Computed values

r²SCAN+rVV10//rev-vdW-DF2 run on Al(iPr-amd) adsorbed on Al-terminated Ni2Al3(10-11), iPr-amd: N,N'-diisopropylacetamidinate (remark: the same calculation in rev-vdW-DF2 missed its lab check) finished: formation energy (against Al(s), CH4(g), NH3(g) and H2(g)) = 5.74 eV
r²SCAN+rVV10 run on slab of Si(111) whose top-layer atoms are each capped with one H, etch step (*Si)GeH2(OH) + HF(g) + H2O(g) → *SiH + GeH2F(OH)(g) + H2O(g) (HF breaking the last Ge-Si back bond, with H2O as the proton's relay), in-plane cell area of 1.15 nm² (remark: the reference surface relaxed to a lower form) finished: change in the cell's outward dipole (after the step, with any gaseous product gone, from the surface before the step) = 0.16 e Å
RPBE run on individual Au adatom on Pt(111) at +3% (tensile) in-plane biaxial strain (remark: not checked against measurements) finished: hopping diffusion barrier in the easiest direction = 0.221 eV
LAK on r²SCAN geometries run on Ga₂O₃ (amorphous), Ga atom (bonded to 4 O; 3.95 Å from the defect) at an O vacancy (charge 0; the missing O was bonded to 2 Ga; nearest metals Ga at 1.4 Å, Ga at 1.6 Å, Ga at 2.7 Å, Ga at 3.6 Å and Ga at 3.6 Å) (remark: such values missed their lab check; a learned potential made the glass) finished: quadrupole coupling C_Q of ⁷¹Ga = -16.6 MHz
HSE run on rhombohedral BaTiO₃ in R3m, #160, Pb incorporated on the Ti sublattice (remark: this charge state isn't settled) finished: distance from the Pb atom to its nearest neighbour, O (charge +1) = 2.10 Å, displacement of the Pb atom from the lattice site (charge +1) = 0.13 Å, distance from the Pb atom to its nearest neighbour, O (charge 0) = 2.11 Å, displacement of the Pb atom from the lattice site (charge 0) = 0.14 Å, distance from the Pb atom to its nearest neighbour, O (charge -2) = 2.30 Å, displacement of the Pb atom from the lattice site (charge -2) = 0.11 Å
PBEsol (partly with r²SCAN force constants) + T-matrix and Boltzmann transport run on 4H-SiC in P63mc, Mn on C's site, 4H polytype, quasi-cubic (k) C site, charge +1, 2 unpaired electrons, Mn relaxed off the site, like an interstitial beside a vacancy, no free-carrier scattering, 1e20 defects/cm³ (remark: the same calculation in r2SCAN missed its lab check on dopants that give free carriers; leaves out scattering by the defect's spin or reorientation; from a small supercell, whose images affect the defect strongly) finished: mean phonon-defect scattering rate from the mass change alone (2 THz) = 0.21 ns⁻¹, mean phonon-defect scattering rate from the mass change alone (3 THz) = 1.3 ns⁻¹, mean phonon-defect scattering rate from the mass change alone (4 THz) = 5.5 ns⁻¹, mean phonon-defect scattering rate from the mass change alone (6 THz) = 76 ns⁻¹, mean phonon-defect scattering rate from the mass change alone (8 THz) = 92 ns⁻¹, mean phonon-defect scattering rate from the mass change alone (12 THz) = 46 ns⁻¹
LAK on r²SCAN geometries run on amorphous In-Zn oxide (In:Zn = 5:1), O atom (bonded to 3 In and 1 Zn; 3.29 Å from the defect) at interstitial H (charge +1; as a hydroxyl; nearest metals In at 2.6 Å, In at 2.7 Å, In at 2.8 Å, In at 2.9 Å and In at 3.0 Å) (remark: such values missed their lab check; a learned potential made the glass) finished: quadrupole coupling C_Q of ¹⁷O = 2.33 MHz
rev-vdW-DF2 run on CH₃CH(CH₃)NCH on the Ni/Si-terminated NiSi(010) surface (b < a < c setting) finished: net Bader charge on the adsorbate = -0.99 e, work function change on adsorption (one adsorbate per 1.16 nm²) = -0.89 eV, highest harmonic wavenumber of the adsorbate = 3022 cm-1